Crystal, Symmetry, Case, Theory, Remark, Conduction band minimum below the vacuum level [eV], experiment
2H-gallium phosphide, -, "(101̄0) slab, 16.8 Å thick", revPBE, -, 3.59, GaP (F-43m): electron affinity = 4 eV (300 K)
InAl₂P₃, Imm2, "(100) slab, 4.0 Å thick", DFT (LDA), -, 3.90, -
Al₅InTe₃Se₃, -, 2D sheet, DFT (r2SCAN), doubtful, 3.49, -
zinc-blende mercury telluride, -, "(110) slab, 4.7 Å thick", DFT (PBE), -, 3.80, HgTe (F-43m): electron affinity = 5.5 eV
epsilon-indium sulfide, -, "(0001) slab, 8.8 Å thick", DFT (PBEsol), -, 5.08, -
Si₅C, I4̄m2, "(100) slab, H-terminated 7.1 Å slab", PBEsol+D3(BJ), -, 3.94, -
TiGeO4, Cmmm, "(010) surface, 16.3 Å film", DFT (r2SCAN), -, 6.56, -
chalcopyrite GaP₀.₅As₀.₅, -, "(110) slab, 9.8 Å thick", DFT (PBEsol), -, 4.36, -
GeSn₂S₃Se₃, Cm, "2D sheet, layer number N = 1", r2SCAN+rVV10, doubtful, 5.34, -
wurtzite AlP, P63mc, "(11-20) surface, 7.7 Å film", WC, -, 4.07, -
aluminum nitride (AlN), F4̄3m, "(110) slab, 6.2 Å thick", DFT (PBEsol), -, 3.33, AlN (P63mc): electron affinity = 1.9 eV
GeSiN₂O, Cc, "(010) slab, 8.5 Å thick", HSE06@PBE, -, 3.71, -